First-principles data

PdNb2Se6 (space group C2/m, no. 12) was studied in r2SCAN+rVV10, where its density of states within about 0.4 eV of the Fermi level equals 0.183 states/eV per atom.
A neutral C vacancy (site 3 of 3) in Ta2W3C5 (space group Amm2) (30-atom cell) was studied in DFT-r2SCAN, where its density of states within about 0.4 eV of the Fermi level equals 0.419 states/eV per atom.
Within r2SCAN-L, Ti5WRu6 (space group Immm, no. 71) is found to have a density of states within about 0.4 eV of the Fermi level of 0.776 states/eV per atom.
A Cr-on-Ga substitution in Mn2CoGa (space group F-43m, no. 216) (1 out of 8) was studied in DFT-r2SCAN (remark: doubtful: the run may have ended in a false, metastable or unconverged electronic or spin state), where its density of states within about 0.4 eV of the Fermi level equals 0.567 states/eV per atom, its spin polarisation near the Fermi level equals -20.98 %, its net spin moment of the cell equals 61.28 μB and its largest spin moment on one atom equals 3.663 μB.
Within rev-vdW-DF2, TaTiWMo5 (space group P42/mmc, no. 131) is found to have a density of states within about 0.4 eV of the Fermi level of 0.659 states/eV per atom.
A Pb-on-Sn substitution in CaCuSn (space group Pnma, no. 62) (1 out of 8) was studied in DFT-r2SCAN, where its density of states within about 0.4 eV of the Fermi level equals 0.400 states/eV per atom.
Within DFT-PBEsol, Ti3NbC2N2 (space group Cmmm, no. 65) is found to have a density of states within about 0.4 eV of the Fermi level of 0.353 states/eV per atom.
Within r2SCAN+SOC, neutral Ir on the Al site in Ir3InAl2 (space group P4/mmm, no. 123) (supercell of 24 atoms) is found to have a density of states within about 0.4 eV of the Fermi level of 0.339 states/eV per atom.
Within r2SCAN+rVV10, TiMo3S7Te (space group P3m1, no. 156) is found to have a density of states within about 0.4 eV of the Fermi level of 0.183 states/eV per atom, a spin polarisation near the Fermi level of 34.45 % and a largest spin moment on one atom of 0.475 μB.
Within DFT-HSE06, a Ga-on-Ta substitution in tantalum diboride (space group P-3m1, no. 164) (1 out of 18) is found to have a density of states within about 0.4 eV of the Fermi level of 0.276 states/eV per atom.
Within DFT-PBEsol, a Cr-on-Fe substitution (next to 4 Co, 4 Fe and 4 Pd) in Fe5Co2Pd2Ni (space group P4/mmm, no. 123) (dopant: Cr, 4%) (remark: doubtful) is found to have a density of states within about 0.4 eV of the Fermi level of 0.891 states/eV per atom, a spin polarisation near the Fermi level of -51.26 %, a net spin moment of the cell of 84.9 μB and a largest spin moment on one atom of 2.826 μB.
Ca substituting for Ir in IrGe4 (space group P3121) (1 in 6) was studied in DFT-PBEsol, where its density of states within about 0.4 eV of the Fermi level equals 0.322 states/eV per atom.
Within DFT-PBEsol, Hf3Zr3In (space group P63/m, no. 176) is found to have a density of states within about 0.4 eV of the Fermi level of 1.043 states/eV per atom.
A Ga-on-Zn substitution in BaLaAu2Zn2 (space group P-3m1, no. 164) (dopant: Ga, 12.5%) was studied in TM, where its density of states within about 0.4 eV of the Fermi level equals 0.751 states/eV per atom.
CaPt4Au8 (space group C2/m, no. 12) was studied in DFT-r2SCAN, where its density of states within about 0.4 eV of the Fermi level equals 0.433 states/eV per atom.
Within DFT-r2SCAN, neutral Sr on the Ca site (site 2 of 3) in SrCa5Ag6 (space group P2/m, no. 10) (supercell of 24 atoms) is found to have a density of states within about 0.4 eV of the Fermi level of 0.661 states/eV per atom.